## CuNbO₃ in P1̄
r2SCAN meta-GGA results
effective electron mass at 12° to the [11̄1] direction: 0.86 m_e
effective electron mass at 18° to the [110] direction: 2.7 m_e
effective electron mass at 3° to the [011] direction: 5.5 m_e